Computed values

Pb2(Se2)(SeH)2 (P1, no. 1); r2SCAN+rVV10; formation enthalpy: -0.28 eV per atom
Ba3Au4Sb4 (Immm, no. 71); r2SCAN+rVV10; formation enthalpy: -0.81 eV per atom
Cs2PuF6 (P-3m1, no. 164); DFT (r2SCAN); formation enthalpy: -3.55 eV per atom
Sr4Cu3Ag (Pmm2); DFT (r2SCAN); formation enthalpy: -0.09 eV per atom
Gd5Si3C (P6_3/mcm, no. 193); DFT (r2SCAN); formation enthalpy: -0.62 eV per atom
RhAsO4 (Cmmm); DFT (r2SCAN); formation enthalpy: -1.08 eV per atom
SrMg6Ga2 (P4/mmm, no. 123); DFT (r2SCAN); formation enthalpy: -0.21 eV per atom
CaNbRh2 (P4/mmm, no. 123); DFT (r2SCAN); formation enthalpy: -0.45 eV per atom
Ba2AlSbO6 (Fm-3m, no. 225); DFT (r2SCAN); formation enthalpy: -2.70 eV per atom
Ca2SnBi4 (I4/mmm, no. 139); r2SCAN+rVV10; formation enthalpy: -0.47 eV per atom
K2SnO2 (P212121); DFT (r2SCAN); formation enthalpy: -1.56 eV per atom
Zr2TaRh3 (Immm, no. 71); DFT (r2SCAN); formation enthalpy: -0.76 eV per atom
FeON (I4/mmm); DFT (r2SCAN); formation enthalpy: -0.83 eV per atom
MgPd7Cu4 (P-1, no. 2); DFT (r2SCAN); formation enthalpy: -0.20 eV per atom
InHfNbO6 (P-31c); DFT (r2SCAN); formation enthalpy: -2.84 eV per atom
PdPtAuZn (F-43m); DFT (r2SCAN); formation enthalpy: -0.29 eV per atom
C4H8Cl2N8Zn (P-1, no. 2); r2SCAN+rVV10; formation enthalpy: -0.33 eV per atom
SrCu7O12 (Im-3); DFT (r2SCAN); formation enthalpy: -0.85 eV per atom
C8H9N5O2S (P-1, no. 2); r2SCAN+rVV10; formation enthalpy: -0.10 eV per atom
YAgBi2S5 (Cmc21); r2SCAN+rVV10; formation enthalpy: -0.89 eV per atom
Y6Si2AsTe3 (C2/m); r2SCAN+rVV10; formation enthalpy: -1.49 eV per atom
PtZn8Ga2 (C2/m, no. 12); DFT (r2SCAN); formation enthalpy: -0.10 eV per atom
HfMnIn5 (P4/mmm, no. 123); DFT (r2SCAN); formation enthalpy: -0.07 eV per atom
Zn3Ga2Al (P6_3/mmc, no. 194); DFT (r2SCAN); formation enthalpy: 0.10 eV per atom
HfCo4Zn (F-43m, no. 216); DFT (r2SCAN); formation enthalpy: -0.18 eV per atom
KGd2NbO6 (C2/m, no. 12); DFT (r2SCAN); formation enthalpy: -3.26 eV per atom
C6H6BIO2 (P-1); r2SCAN+rVV10; formation enthalpy: -0.41 eV per atom
TlInPuCl6 (Pc, no. 7); r2SCAN+U; formation enthalpy: -1.64 eV per atom
Na2MgCoF7 (Imma, no. 74); r2SCAN+U; formation enthalpy: -2.95 eV per atom
KAgFeBr5 (C2/c, no. 15); r2SCAN+U+rVV10; formation enthalpy: -0.92 eV per atom
FeCo (Amm2); DFT (r2SCAN); formation enthalpy: -0.14 eV per atom
La3Cu2Sn4 (C2/m, no. 12); DFT (r2SCAN); formation enthalpy: -0.71 eV per atom